Simulation summary

| Formula | Method | Remark | Log10 of an upper bound on the high-pressure rate constant in s⁻¹ (200 °C) | Log10 of an upper bound on the high-pressure rate constant in s⁻¹ (300 °C) | Log10 of an upper bound on the high-pressure rate constant in s⁻¹ (400 °C) |
|---|---|---|---|---|---|
| gas-phase reaction Ti(NH2)3(NMe2) → Ti(NH2)2(NMe2) + NH2 | a collision-limit estimate on ωB97M-V//PBE0-D3(BJ) | not checked against measurements | -20.3 | -13.6 | -8.9 |